compound  space group  case  functional  remark  result  lab value
O4SiTi  P-6m2  -  hybrid DFT (HSE06)  -  computed band gap 5.80 eV  -
CGeSi2  Pmn21  +1.5% biaxial strain in the (001) plane  DFT (PBEsol)  -  computed band gap 0.00 eV  -
BiCsF4  R-3m  -  DFT (r2SCAN)  -  density 5.840 g/cm³; mean distance to the nearest neighbour 2.429 Å; lattice constant a 4.194 Å; lattice constant c 23.40 Å; mean distance from the Cs site to its 8 nearest neighbours 3.069 Å  -
MgNi2O3  P-3m1  -  PBE+U  -  hole mass (harmonic mean over directions) 1.156 m_e; largest spin moment on one atom 1.766 μB  -
CdCu2O4Sn  P-3m1  -  MACE-MPA-0 (machine-learned potential)  -  shear modulus (Hill average) 25.06 GPa; Young's modulus (Hill average) 69.35 GPa; elastic constant C11 130.3 GPa; elastic constant C12 58.35 GPa; elastic constant C13 83.01 GPa; elastic constant C33 235.1 GPa  -
Cd3MnS4  Pmm2  -  DFT (PBE)  doubtful: it includes the strain energy of another functional's geometry  formation energy -0.73 eV/atom  -
S2Sn  P42/mnm  -  DFT (PBEsol)  -  lattice constant a 6.071 Å; lattice constant c 3.785 Å; density 4.352 g/cm³; mean distance to the nearest neighbour 2.517 Å  S2Sn (α): density = 4.5 g/cm³
CoFePtRh  Pmmm  on the lattice of FeCoPtNi  BLYP  -  net magnetic moment 1.11 μB/atom  -
Al2O6SrZr  R32  at 12 GPa  DFT (PBE)  -  mean electron effective mass 1.42 m_e  -
Ag2InSn  P-6m2  +0.75% uniaxial strain along [0001]  DFT (PBE)  -  density of states within about 0.2 eV of the Fermi level 0.396 states/eV per atom; energy relative to the unstrained cell 0.198 meV/atom; uniaxial stress, positive in tension 0.571 GPa  -
As2In5P3  I-4m2  -  GFN1-xTB (tight binding)  without LO-TO splitting  highest zone-center phonon frequency 349 cm-1  -
CoFe3MnNi3  P-4m2  on the lattice of MnCoPt3Ni3  DFT-LDA  doubtful  density of states within about 0.2 eV of the Fermi level 0.907 states/eV per atom; spin polarisation near the Fermi level -35.21 %; largest spin moment on one atom 3.187 μB  -